Calculated properties

GGA-PBEsol run on monoclinic SnCd5S2Se4 (C2/m) finished: ΔHf = -0.49 eV per atom
r²SCAN-L run on monoclinic Cu2HgSiSeTe3 (Cc) (remark: doubtful: it includes the strain energy of another functional's geometry) finished: ΔHf = -0.06 eV per atom
MS-PBEl run on orthorhombic NiCuAl2 (Imm2) finished: ΔHf = -0.32 eV per atom
MS0 run on cubic lead scandium niobate finished: ΔHf = -2.40 eV per atom
PET-OMAD-S (machine-learned potential) run on PbSi6C3Ge4 (Imm2) finished: ΔHf = 0.32 eV per atom
LDA run on monoclinic CuP2WSe6 (C2) (remark: doubtful: it includes the strain energy of another functional's geometry) finished: ΔHf = -0.02 eV per atom
r²SCAN run on orthorhombic CuInSe2 (copper indium diselenide) (Ima2), atomic ordering with C2 symmetry finished: ΔHf = -0.53 eV per atom; vs observed: CuInSe2 (I-42d): formation enthalpy -200 kJ/mol
PET-OMat-S (machine-learned potential) run on trigonal TaCrSi3C5 (P3m1) finished: ΔHf = 0.02 eV per atom
RPA@r²SCAN run on tetragonal NbPt5Zn2 (I4/mmm) finished: ΔHf = -0.65 eV per atom
r²SCAN run on orthorhombic Li2MgCl2Br2 (Cmmm) finished: ΔHf = -1.97 eV per atom
r²SCAN+D3(BJ) run on hexagonal PtMo2Se4Te2 (P-6m2) finished: ΔHf = -0.45 eV per atom
vdW-DF-cx run on trigonal PoSbBr (P3m1) finished: ΔHf = -0.55 eV per atom